Simulation summary

Formula & Case & Functional & Remark & Transition-state energy relative to the neutral site plus a free H atom [eV] \\
\hline
an O vacancy near the interface of SiO2 on the polar faces of 4H-SiC & 5.2 Å into the amorphous SiO2 from interface 1, the Si face, (0001), of 4H-SiC against SiO2, total charge 0, reaction: Si-Si + a free H atom → Si• + H-Si, or a bridge of H & HSE06 hybrid DFT & one path at one site in one model; more than one step, with one saddle converged; not checked against measurements & 0.13 \\